Simulation summary

The (031) facet of AlMnY (space group Imma, orthorhombic) was studied in r2SCAN, where its E_vac − EF equals 3.49 eV.
Ni5Fe7 (space group P4/mmm, tetragonal) (double counting: fixed, bands: pbesol, kelvin: 600) was studied in PBEsol+DMFT at 600 K with a fixed double counting, where its magnetic-ion character at the poorer band edge in DMFT, set to 0 if gapless or if a wide band determines the gap equals 0.00 % and its average long-lived magnetic moment of the Fe atoms from DMFT equals 2.05 μB.